First-principles data

Crystal, Method, Remark, Segregation energy from its most stable site in bulk Ru (negative if bound) [eV]
Cu diffusion along the (20-21)[1-210] symmetric tilt grain boundary in hcp Ru, RPBE, the same calculation in r2SCAN missed its lab check, -0.56